Calculated properties

## tetragonal BiInSb2 (P-4m2, tetragonal)
GGA-PBE results
computed band-gap energy: 0.00 eV

## TiNbW2Co8 (P3m1), +2.25% biaxial strain in the (11-20) plane
rSCAN results
computed band-gap energy: 0.00 eV

## monoclinic GeSi3C3Sn (Pm, monoclinic), at a pressure of 10 GPa
r²SCAN results
computed band-gap energy: 0.00 eV

## TaMo2Cu2Al6 (Cm), +1.6% biaxial strain in the (001) plane
revTPSS results
computed band-gap energy: 0.00 eV

## SnCdS2 (Cm), on the lattice of SnZnS2
HSE06@PBE results
computed band-gap energy: 1.42 eV

## trigonal Cu3MgO4 (P3m1, trigonal)
GGA-PBE results
computed band-gap energy: 0.00 eV

## monoclinic ordered IrGe0.5Si0.5 (P2_1, monoclinic), +0.75% biaxial strain parallel to (001)
GGA-PBE results
computed band-gap energy: 0.00 eV

## tetragonal GaBP2 (P-4m2, tetragonal)
r2SCAN+D4 results
computed band-gap energy: 0.66 eV

## orthorhombic Ga3PAs2 (Imm2, orthorhombic)
HSE results
computed band-gap energy: 1.86 eV

## Na4SnO3 (Cc), -2.4% biaxial strain in the (100) plane
r²SCAN results
computed band-gap energy: 2.15 eV

## trigonal MoWSe2Te2 (P3m1, trigonal)
LDA (VWN) results
computed band-gap energy: 0.50 eV

## InP
GW (G0W0@PBE) results
computed band-gap energy: 1.02 eV
experiment: band gap = 1.34 eV (zincblende, 300 K)